Within DFT (r2SCAN), orthorhombic AuLaSr (Cmcm) is found to have an enthalpy of formation of -0.5 eV/atom.